First-principles data

Compound	Case	Theory	Substitution energy [eV]
cubic SrSi2	Ge-for-Si substitution, 1 in 16	PET-OMat-S+D3(BJ) (machine-learned potential)	-0.07